Simulation summary

When AlAuHf (F-43m) is calculated with r2SCAN, the strongest infrared line wavenumber is 163 1/cm, the integrated intensity of the strongest infrared absorption band is 275 km/mol, the total infrared absorption intensity is 378 km/mol and the frequency of the highest polar LO mode is 262 1/cm.
When Mg2VO4 (I41/amd) is calculated with PBEsol+U, the strongest infrared line wavenumber is 361 1/cm, the integrated intensity of the strongest infrared absorption band is 2485 km/mol, the total infrared absorption intensity is 6179 km/mol and the frequency of the highest polar LO mode is 815 1/cm.
We ran r2SCAN+rVV10 and r2SCAN on CdCs3Cl5 (I4/mcm) and found that its strongest infrared line wavenumber is 266 1/cm, its integrated intensity of the strongest infrared absorption band is 202 km/mol, its total infrared absorption intensity is 804 km/mol and its frequency of the highest polar LO mode is 288 1/cm.
We ran r2SCAN+rVV10 and r2SCAN on claudetite II (arsenious oxide) (P2_1/c) and found that its strongest infrared line wavenumber is 634 1/cm, its integrated intensity of the strongest infrared absorption band is 761 km/mol, its total infrared absorption intensity is 3878 km/mol and its frequency of the highest polar LO mode is 838 1/cm.
When Ge2O3 (R-3) is calculated with r2SCAN+rVV10 and r2SCAN, the strongest infrared line wavenumber is 470 1/cm, the integrated intensity of the strongest infrared absorption band is 1904 km/mol, the total infrared absorption intensity is 4114 km/mol and the frequency of the highest polar LO mode is 736 1/cm.
When GaInCaO4 (Cmcm) is calculated with r2SCAN, the strongest infrared line wavenumber is 453 1/cm, the integrated intensity of the strongest infrared absorption band is 1146 km/mol, the total infrared absorption intensity is 4107 km/mol and the frequency of the highest polar LO mode is 719 1/cm.
When ZnSb2O3Cl2 (Pnma) is calculated with r2SCAN+rVV10 and r2SCAN, the strongest infrared line wavenumber is 545 1/cm, the integrated intensity of the strongest infrared absorption band is 1310 km/mol, the total infrared absorption intensity is 4617 km/mol and the frequency of the highest polar LO mode is 810 1/cm.
When zinc orthosilicate (Zn2SiO4) (I-42m) is calculated with r2SCAN, the strongest infrared line wavenumber is 911 1/cm, the integrated intensity of the strongest infrared absorption band is 1177 km/mol, the total infrared absorption intensity is 3876 km/mol and the frequency of the highest polar LO mode is 1000 1/cm.
When M'-type europium tantalate is calculated with r2SCAN and HSE06, the strongest infrared line wavenumber is 628 1/cm, the integrated intensity of the strongest infrared absorption band is 1375 km/mol, the total infrared absorption intensity is 6524 km/mol and the frequency of the highest polar LO mode is 833 1/cm.
When MoWZn2N4 (P-6m2) is calculated with r2SCAN, the strongest infrared line wavenumber is 524 1/cm, the integrated intensity of the strongest infrared absorption band is 1725 km/mol, the total infrared absorption intensity is 4770 km/mol and the frequency of the highest polar LO mode is 737 1/cm.
When GaPtNb (F-43m) is calculated with r2SCAN, the strongest infrared line wavenumber is 213 1/cm, the integrated intensity of the strongest infrared absorption band is 908 km/mol, the total infrared absorption intensity is 923 km/mol and the frequency of the highest polar LO mode is 240 1/cm.
When MgCu2SiTeSe3 (Cm) is calculated with r2SCAN, the strongest infrared line wavenumber is 395 1/cm, the integrated intensity of the strongest infrared absorption band is 465 km/mol, the total infrared absorption intensity is 1754 km/mol and the frequency of the highest polar LO mode is 414 1/cm.
When Bi2CaO6 (P-31m) is calculated with r2SCAN, the strongest infrared line wavenumber is 443 1/cm, the integrated intensity of the strongest infrared absorption band is 3100 km/mol, the total infrared absorption intensity is 5710 km/mol and the frequency of the highest polar LO mode is 595 1/cm.
When NaS2 (I-42d) is calculated with r2SCAN, the strongest infrared line wavenumber is 455 1/cm, the integrated intensity of the strongest infrared absorption band is 46.8 km/mol, the total infrared absorption intensity is 344 km/mol and the frequency of the highest polar LO mode is 470 1/cm.
We ran r2SCAN+U and HSE06 on V2CaO4 (C222_1) and found that its strongest infrared line wavenumber is 389 1/cm, its integrated intensity of the strongest infrared absorption band is 1529 km/mol, its total infrared absorption intensity is 6432 km/mol and its frequency of the highest polar LO mode is 724 1/cm.
We ran r2SCAN and HSE06 on Ag3F4 (I-42d) and found that its strongest infrared line wavenumber is 238 1/cm, its integrated intensity of the strongest infrared absorption band is 423 km/mol, its total infrared absorption intensity is 1198 km/mol and its frequency of the highest polar LO mode is 380 1/cm.